We ran r2SCAN+rVV10 on bis(1-dimethylamino-2-propoxo)copper adsorbed on α-cristobalite SiO2(101) with 4.9 single silanols per nm² (coverage 0.61 per nm², intact) (remark: this method missed its lab check) and found that its adsorption energy, negative when adsorption is favourable is -1.93 eV.